Computed values

| formula | symmetry | system | functional | remark | calculated Eg (direct) [eV] |
|---|---|---|---|---|---|
| Pb3SnS4(10-10) surface | R-3m, No. 166 | slab thickness = 6.0 Å | HSE06 hybrid DFT | doubtful | 0.529 |
| BaZn2Sb2(010) surface | Pnma, No. 62 | slab thickness = 6.7 Å | DFT-LDA | - | 0.651 |
| Be3N2 | - | (10-10)-oriented slab, ca. 7 Å thick, outermost beryllium exchanged for zinc | HSE06 hybrid DFT | - | 2.636 |
| Mo2SSeTe2 | C2/m, No. 12 | - | GW (G₀W₀@r2SCAN) | - | 1.551 |
| CaAg2GeF8(010) surface | Cmmm, No. 65 | slab thickness = 3.8 Å | MS-B86bl | - | 2.624 |
| InGa3PAs3 | R3m, No. 160 | - | HSE06 hybrid DFT | - | 0.808 |
| SrRhO6I | P312 | (11-20) surface, 5.2 Å film | BEEF-vdW | - | 0.859 |
| AgBSe2 | P-1, No. 2 | - | GW (G₀W₀@r2SCAN) | - | 2.125 |
| Nb2W2O11 | R-3m, No. 166 | - | HSE06+D3 | - | 3.758 |
| NaIrS2(10-10) surface | P-3m1, No. 164 | slab thickness = 9.4 Å | r2SCAN meta-GGA | - | 0.150 |
| Ga4NP3(11-20) surface | P3m1, No. 156 | slab thickness = 5.5 Å | HSE06 hybrid DFT | - | 2.018 |
| Ca2MgAsSb(100) surface | Cmc21, No. 36 | slab thickness = 4.4 Å | HSE06 hybrid DFT | - | 1.020 |